Calculated properties

Calculations on Y2S3 in C2/c with DFT-r2SCAN yield a lowest q = 0 optical phonon frequency ν_opt (minus sign if imaginary) of 93.90 cm⁻¹, an average κL at 300 K of 4.299 W/(m K) and an average lattice thermal conductivity of the isotopically pure crystal at 300 K of 4.313 W/(m K).

Calculations on YCrF6 in R-3 with PET-OMat-S (machine-learned potential) yield a lowest q = 0 optical phonon frequency ν_opt (minus sign if imaginary) of 22.54 cm⁻¹.

Calculations on In4AlAs4Sb in R3m (+2.25% shear strain between [1-100] and [11-20]) with PET-MAD-S 1.6+D3(BJ) (machine-learned potential) yield a lowest q = 0 optical phonon frequency ν_opt (minus sign if imaginary) of 29.65 cm⁻¹.

With SevenNet-l3i5 (machine-learned potential), we obtain for CuIn₃Sb₂S₂ in P4̄m2 a lowest q = 0 optical phonon frequency ν_opt (minus sign if imaginary) of 34.28 cm⁻¹.

With DFT-PBEsol, we obtain for In3Al2P3As2 in R3m (at 3 GPa) a lowest q = 0 optical phonon frequency ν_opt (minus sign if imaginary) of 33.56 cm⁻¹.

With PET-OMat-S+D3(BJ) (machine-learned potential), we obtain for CdGa4As4Se in R3m a lowest q = 0 optical phonon frequency ν_opt (minus sign if imaginary) of 30.12 cm⁻¹.

Calculations on V3Cu2 in I4/mmm (at 4 GPa) with MACE-MPA-0 (machine-learned potential) yield a lowest q = 0 optical phonon frequency ν_opt (minus sign if imaginary) of 122.6 cm⁻¹.

Calculations on KBC in P6̄m2 with DFT-r2SCAN yield a lowest q = 0 optical phonon frequency ν_opt (minus sign if imaginary) of 180.6 cm⁻¹.

With DFT-r2SCAN, we obtain for In₃Al₃NP₅ in P3m1 a lowest q = 0 optical phonon frequency ν_opt (minus sign if imaginary) of 39.73 cm⁻¹.

With rVV10, we obtain for 1T-HfS2 in P-3m1 (at 2 GPa) a lowest q = 0 optical phonon frequency ν_opt (minus sign if imaginary) of 144.0 cm⁻¹.

With rVV10, we obtain for ZrOHI in R3̄m a lowest q = 0 optical phonon frequency ν_opt (minus sign if imaginary) of 53.02 cm⁻¹.

With DFT-PBEsol, we obtain for CaSc₂Se₄ in I422 a lowest q = 0 optical phonon frequency ν_opt (minus sign if imaginary) of 33.48 cm⁻¹.

Calculations on HfTiPd2W2 in Imm2 (+2.25% uniaxial strain along [010], other dimensions held) with DFT-PBEsol yield a lowest q = 0 optical phonon frequency ν_opt (minus sign if imaginary) of -35.53 cm⁻¹.

With HISS, we obtain for TiO₂ (titanium(IV) oxide) in Pna2₁ a lowest q = 0 optical phonon frequency ν_opt (minus sign if imaginary) of 27.98 cm⁻¹.

With DFT (LDA), we obtain for GaAlSb2 in I-42d a lowest q = 0 optical phonon frequency ν_opt (minus sign if imaginary) of 57.13 cm⁻¹.

With PET-MAD-S 1.6 (machine-learned potential), we obtain for Al₄NP₃ in Amm2 a lowest q = 0 optical phonon frequency ν_opt (minus sign if imaginary) of 116.3 cm⁻¹.

With DFT-PBEsol, we obtain for Ti₅Cu₃ in Im3̄m a lowest q = 0 optical phonon frequency ν_opt (minus sign if imaginary) of -61.96 cm⁻¹.

With AM05, we obtain for LiBaBi in P6̄m2 a lowest q = 0 optical phonon frequency ν_opt (minus sign if imaginary) of 58.37 cm⁻¹.

Calculations on LaPtZnAl2 in I4mm with SevenNet-l3i5 (machine-learned potential) yield a lowest q = 0 optical phonon frequency ν_opt (minus sign if imaginary) of 49.03 cm⁻¹.

Calculations on ordered In₀.₈Al₀.₂N in R3m with DFT-PBEsol yield a lowest q = 0 optical phonon frequency ν_opt (minus sign if imaginary) of 53.86 cm⁻¹.

Calculations on Ti₆Al₂O in Fm3̄m with MACE-MPA-0 (machine-learned potential) yield a lowest q = 0 optical phonon frequency ν_opt (minus sign if imaginary) of 127.6 cm⁻¹.

Calculations on Ni₂In in Fd3̄m with PET-OMat-S (machine-learned potential) yield a lowest q = 0 optical phonon frequency ν_opt (minus sign if imaginary) of 70.45 cm⁻¹.

With PET-OMat-S (machine-learned potential), we obtain for MgZn₈ in I4/mmm a lowest q = 0 optical phonon frequency ν_opt (minus sign if imaginary) of 65.56 cm⁻¹.

With optB88-vdW, we obtain for VAu₃ in Pm3̄m a lowest q = 0 optical phonon frequency ν_opt (minus sign if imaginary) of 71.66 cm⁻¹.